We ran r2SCAN meta-GGA on GaIn5Ca6 [Cmmm] and found that its single-crystal elastic constant C11 is 82.9 GPa, its single-crystal elastic constant C12 is 2.4 GPa, its single-crystal elastic constant C13 is 30.8 GPa, its single-crystal elastic constant C22 is 83.6 GPa, its single-crystal elastic constant C23 is 30.4 GPa and its single-crystal elastic constant C33 is 54.2 GPa.

We ran r2SCAN meta-GGA on TaYb2NaO6 [Pmn2_1] and found that its computed E_g^dir is 0.77 eV and its computed band gap in the presence of spin-orbit coupling is 0.58 eV.

When Ag5IrMg6 [Immm] is calculated with r2SCAN meta-GGA, the average Bader volume of Mg is 6.0 Å³, the average Bader volume of Ir is 34.8 Å³ and the average Bader volume of Ag is 27.6 Å³.

When Sr3Fe2TeO9 [P-3c1] is calculated with r²SCAN+U, the density is 5.78 g/cm3.

We ran r²SCAN+rVV10 on NbSeS [P-6m2] and found that its bandwidth of hyperbolic dispersion is 0.00 eV and its ⟨ε_2^inter⟩ (800–2500 nm) is 4.2.

When Pt2CeGe2 [P4/nmm] is calculated with r2SCAN meta-GGA, the 5d orbital population per Ce atom (occupied states) is 2.2, the occupied Ce 5d band centre relative to E_F is -2.86 eV, the 4f orbital population per Ce atom (occupied states) is 1.2, the occupied Ce 4f band centre relative to E_F is -0.51 eV, the 5d orbital population per Pt atom (occupied states) is 8.9 and the occupied Pt 5d band centre relative to E_F is -3.98 eV.

We ran r2SCAN meta-GGA on Al2RuCo [P4/mmm] and found that its formation enthalpy is -0.61 eV atom⁻¹.

When RhPt2Al3 [P4/mmm] is calculated with r2SCAN meta-GGA, the bandwidth of hyperbolic dispersion is 0.00 eV and the ⟨ε_2^inter⟩ (800–2500 nm) is 30.

When Co2La3Ge2 [Immm] is calculated with r²SCAN + spin-orbit coupling, the orbital magnetic moment of cobalt with spins along c is 0.107 μ_B, the orbital magnetic moment of germanium with spins along c is -0.002 μ_B, the orbital moment μ_L of Co for b-axis magnetisation is 0.083 μ_B and the orbital moment μ_L of Ge for b-axis magnetisation is -0.001 μ_B.

When Rh4Mg3Si [I4/mmm] is calculated with r2SCAN meta-GGA, the worst-axis resistivity scaling figure of merit ρ_0 × λ is 14.2 ×10⁻¹⁶ Ω m².

When SnCrCsF6 [Cm] is calculated with r²SCAN+U shifted to the HSE06 gap, the direct-transition absorption onset at α = 1 × 10⁴ cm⁻¹ is 5.05 eV, the computed offset of the absorption onset above the band gap is 0.10 eV, the direct-transition absorption onset at α = 10 × 10⁴ cm⁻¹ is 6.40 eV, the coefficient of direct absorption for 589 nm light is 0.00 per μm and the theoretical maximum power conversion efficiency of a 0.5 μm thick solar cell from direct absorption is 0.0 %.

We ran r2SCAN meta-GGA on Cs2HPO3 [Pnma] and found that its density of states effective mass for electrons is 4.7 mₑ, its effective density of states at the conduction band edge at 300 K is 2.6e+20 per cm³, its energy separation to the next conduction band is 0.00 eV, its m_h* is 12 mₑ, its hole DOS effective mass is 10 mₑ and its effective valence band density of states (300 K) is 8.2e+20 per cm³.

We ran r²SCAN+rVV10 on Ti2SbS6 [C2/m] and found that its bulk modulus is 38 GPa.

When C8H4ClNO2 [Pna2_1] is calculated with r²SCAN+rVV10 shifted to the HSE06 gap, the refractive index along the a axis at 589 nm is 1.99, the real part of the refractive index for E ∥ b at 589 nm is 1.94 and the n (E ∥ c, λ = 589 nm) is 2.05.

When Ga4Al5 [Cmmm] is calculated with r2SCAN meta-GGA, the Fermi-level density of states is 0.37 per eV per atom.

We ran r2SCAN meta-GGA on TiNb10 [C2/m] and found that its Ti 3d projected DOS at the Fermi level (states/eV per Ti atom) is 1.72 and its Nb 4d projected DOS at the Fermi level (states/eV per Nb atom) is 1.19.